DFT results

At the rev-vdW-DF2 level, NbMoN2 (space group P-3m1) (P-3m1 order with 62% unlike pairs) (remark: doubtful: it includes the strain energy of another functional's geometry) shows an energy relative to the P-3m1 order with 25% unlike pairs of -7.976 meV/atom.